{"compound": "amorphous oxide of Ga and Zn in the atomic ratio 5:1", "system": "Ga atom (bonded to 4 O; 2.55 Å from the defect) at interstitial H (charge -1; as H on metal; nearest metals Ga at 1.7 Å, Ga at 2.0 Å, Ga at 2.5 Å, Zn at 2.9 Å and Ga at 3.1 Å)", "method": "DFT-r2SCAN", "remark": "such values missed their lab check; a learned potential made the glass; usually not the lowest form at this charge", "quadrupole interaction constant C_Q of the ⁷¹Ga nucleus [MHz]": -14.4, "ηQ": 0.74}